cubic zinc-blende ZnS with 41.7% of the cations substituted by Mg, stress-free, one quasi-random Zn28Mg20S48 cell / LDA (remark: the same calculation in HSE06 missed its lab check) / calculated band gap (counting any defect levels) 2.5 eV
magnesium and tungsten co-doped HfO2, antipolar orthorhombic phase (Pbca), at 3.12% and 3.12% of cation sites, respectively, stress-free, one quasi-random Hf30MgWO64 cell / HSE06 on r2SCAN+rVV10 geometries (remark: not checked against measurements) / calculated band gap (counting any defect levels) 3.9 eV